Simulation summary

near-interface Si dangling bond with one Si–Si and two Si–O back bonds in a stack of SiO2 on Si0.75Ge0.25(110) coherently strained to Si, 1.4 Å into the amorphous SiO2 from interface 1, total charge 0, reaction: Si-Cl + H2O → Si-OH + HCl | DFT (r2SCAN) (remark: one path at one site in one model; a higher saddle may be missing; not checked against measurements) | relative energy of the transition structure (zero: neutral passivated defect alone + gaseous H2O) 0.76 eV